Simulation summary

r2SCAN+rVV10 predicts that AlBN2 (space group Pm, #6) ((100) in-plane biaxial strain of -0.75%) has a lattice constant a of 3.122 Å, a lattice constant b of 2.762 Å, a lattice constant c of 4.390 Å, a density of 2.939 g/cm³, a mean distance to the nearest neighbour of 1.526 Å and a shortest distance from N to its first shell of neighbours of 1.371 Å.
DFT (PBEsol) predicts that ZnCdSSe (space group Cm, #8) ((001) in-plane biaxial strain of +0.5%) has a volume of 23.6 Å³/atom.
DFT (PBEsol) gives NbVW (space group I4mm, #107) an elastic constant C13 of 166.0 GPa, an elastic constant C33 of 334.1 GPa, an elastic constant C44 of 25.21 GPa, a Poisson's ratio (Hill average) of 0.415, a longitudinal speed of sound in a polycrystal of 4.851 km/s and a transverse speed of sound in a polycrystal of 1.852 km/s.
TPSSh predicts that LaFClI (space group R3m) (-0.75% biaxial strain in the (0001) plane) has a calculated band gap of 3.88 eV.
PET-OMat-S (machine-learned potential) gives AgAl4 (space group R-3m, #166) a lowest optical phonon at the zone centre (negative if imaginary) of 68.92 cm⁻¹.
SevenNet-0 (machine-learned potential) gives BaIrRhO6 (space group P312, #149) (-1% [0001] uniaxial strain) (remark: without LO-TO splitting) a highest zone-center phonon frequency of 595 cm-1.
DFT (r2SCAN) gives Al5P2AsN2 (space group I-4m2, #119) (at p = 1.5 GPa) a lattice constant a of 3.617 Å, a lattice constant c of 24.25 Å, a density of 3.138 g/cm³, a mean distance to the nearest neighbour of 2.152 Å, a shortest distance from Al to its first shell of neighbours of 1.964 Å and a longest distance from Al to its first shell of neighbours of 2.369 Å.
PET-OMat-S (machine-learned potential) gives Ag2Au (space group I4/mmm, #139) a formation energy of -0.05 eV/atom.